We ran DFT-HSE06 on LiYTe2 [R-3m] and found that its calculated Eg (direct) is 2.841 eV.
When S2SnTe2Zr [P3m1] (-0.75% [11-20] uniaxial strain) is calculated with HISS, the calculated energy gap is 0.00 eV.
We ran DFT-HSE06 on Cd3Se2Te3Zn2 [R3m] (ε_biax = -1.5% in the (0001) plane) and found that its calculated energy gap is 1.15 eV.
We ran rVV10 on SSeTe4Zr3 [P3m1] (ε_biax = -1% in the (0001) plane) and found that its N(E) within ~0.2 eV of EF is 0.271 states/eV per atom, its ΔE vs. the undeformed cell is 1.591 meV atom⁻¹ and its average of the two in-plane principal stresses (tension taken as positive) is -0.925 GPa.
When CaPdNiP2 [I-4m2] (+2.4% uniaxial strain along [001]) is calculated with PET-OMat-S (machine-learned potential), the lowest optical phonon frequency at Γ (imaginary shown as negative) is 85.75 cm-1.
As measured, unstrained SnSe2 (P-3m1) has a static permittivity of 10 (along c, infrared reflectivity). We ran DFT-r2SCAN on tin(IV) selenide (SnSe2) [I-42d] (lattice fixed to that of GeSe2) and found that its static dielectric constant κ is 11.3.
When ordered CaI0.5Cl1.5 [Cm] is calculated with vdW-DF3-opt1, the calculated Eg (direct) is 3.983 eV.
When Cd3S5SeZn3 [P3m1] is calculated with DFT-PBEsol (remark: without LO-TO splitting), the top zone-centre optical mode is 334 cm-1.
We ran DFT-r2SCAN on CN3Ta4 [P2/m] and found that its V/N is 10.7 Å3/atom.
When the Ag-Cu-Sn compound Ag2CuSn [Imm2] is calculated with WC, the N(E) within ~0.2 eV of EF is 0.255 states/eV per atom and the mean magnitude of the group velocity on the Fermi surface is 9.258 10⁵ m/s.
When the Sr-Ca-Au-Cu compound SrCaAuCu [Amm2] is calculated with DFT (LDA), the ΔHf is -0.45 eV per atom.
We ran DFT-PBEsol on In4GaPSb4 [R3m] and found that its V/N is 31.5 Å3/atom.
When CuGe2NZr [P4/mmm] is calculated with DFT-HSE06, the calculated energy gap is 0.00 eV.
We ran DFT-HSE06 on LaRu2SiAs [I4mm] (+0.5% biaxial strain in the (001) plane) (remark: without LO-TO splitting) and found that its top zone-centre optical mode is 371 cm-1.
When C3GeMo3Sn [Amm2] is calculated with PET-OMat-S (machine-learned potential), the ΔHf is 0.57 eV per atom.
We ran DFT-r2SCAN on Hg2Mg4S3Te3 [P1] and found that its static dielectric constant κ is 10.9.